We ran GGA-PBEsol on O-site B (B_O) in AgO (P42/mmc, #131) (doped with 25% boron and biaxially strained by -0.8% in the (001) plane) (remark: doubtful: the average over energy may be far from the value at the Fermi level itself, and can even change the other way) and found that its near-Fermi-level density of states (DOS, window half-width ≈ 0.4 eV) is 0.275 states/eV per atom.
We ran GGA-PBE on Hf4N3 (I4/mmm) and found that its near-Fermi-level density of states (DOS, window half-width ≈ 0.4 eV) is 0.450 states/eV per atom.
When a neutral Si monovacancy (V_Si) (site 2 of 3) in TaSi3C4 (P3m1, #156) (supercell of 32 atoms) is calculated with GFN1-xTB (tight binding), the near-Fermi-level density of states (DOS, window half-width ≈ 0.4 eV) is 0.396 states/eV per atom.
When Si-site Ga (Ga_Si) (next to 3 Si and 1 Sn) in SiSn (R3m, #160) (doped with 6.25% gallium) is calculated with TPSS, the near-Fermi-level density of states (DOS, window half-width ≈ 0.4 eV) is 0.092 states/eV per atom.
When Ru substituting for Ir (site 1 of 3) in TiMoIr3Co3 (Pm) (16.7% Ru) is calculated with GGA-PBEsol, the near-Fermi-level density of states (DOS, window half-width ≈ 0.4 eV) is 0.945 states/eV per atom.
We ran r²SCAN on AgC (P63/mmc) and found that its near-Fermi-level density of states (DOS, window half-width ≈ 0.4 eV) is 0.269 states/eV per atom.
When V6SnSb (Pm-3) is calculated with GGA-PBE (remark: doubtful), the near-Fermi-level density of states (DOS, window half-width ≈ 0.4 eV) is 0.973 states/eV per atom.
When Mn2PtNi (Cmmm) is calculated with r²SCAN, the near-Fermi-level density of states (DOS, window half-width ≈ 0.4 eV) is 0.318 states/eV per atom, the spin polarization around the Fermi energy is -10.06 % and the largest local spin magnetic moment μ_spin is 3.882 μ_B.
We ran GGA-PBE on a neutral Al monovacancy (V_Al) (next to 4 Al and 2 Au) in Hf4AuAgAl6 (C2/m, #12) (supercell of 36 atoms) and found that its near-Fermi-level density of states (DOS, window half-width ≈ 0.4 eV) is 0.722 states/eV per atom.
We ran LDA on Ti-site Sc (Sc_Ti) (site 1 of 2) in Ti4Si3Ge (Cmmm, #65) (doped with 25% scandium) and found that its near-Fermi-level density of states (DOS, window half-width ≈ 0.4 eV) is 0.666 states/eV per atom.
We ran GGA-PBE on Co substituting for Cu in NiCuZn2 (Pmmm) (under -2.4% of biaxial strain in the (010) plane ({001} on the underlying tetragonal axes), 12.5% Co) (remark: doubtful: the average over energy may be far from the value at the Fermi level itself, and can even change the other way) and found that its near-Fermi-level density of states (DOS, window half-width ≈ 0.4 eV) is 0.416 states/eV per atom.
We ran LDA on Co2Ni2Si7Ge (Fmm2, #42) and found that its near-Fermi-level density of states (DOS, window half-width ≈ 0.4 eV) is 0.231 states/eV per atom.
When TaMoN2 (P3m1, #156) is calculated with GGA-PBE, the near-Fermi-level density of states (DOS, window half-width ≈ 0.4 eV) is 0.320 states/eV per atom.
We ran r²SCAN on a neutral C monovacancy (V_C) (4-fold site) in NbSiC2 (P63mc, #186) (supercell of 32 atoms) and found that its near-Fermi-level density of states (DOS, window half-width ≈ 0.4 eV) is 0.322 states/eV per atom.
We ran WC+SOC on Ge-site P (P_Ge) in Sn3SiGe4 (P-43m, #215) (doped with 25% phosphorus) (remark: doubtful) and found that its near-Fermi-level density of states (DOS, window half-width ≈ 0.4 eV) is 0.293 states/eV per atom.
We ran GGA-PBEsol on Al-site Sn (Sn_Al) in AlZn (P-6m2, #187) (sublattice concentration 1/18) (remark: doubtful) and found that its near-Fermi-level density of states (DOS, window half-width ≈ 0.4 eV) is 0.326 states/eV per atom.